Simulation summary

With DFT-r2SCAN, we obtain for F at the Σ7 (321)[-111] symmetric tilt grain boundary in fcc Ir (most stable site, one solute atom per 0.83 nm²) a shortest F-Ir distance from the solute of 2.17 Å, a Bader charge of the F solute of -0.67 e and a Voronoi volume of the F solute of 15.6 Å³.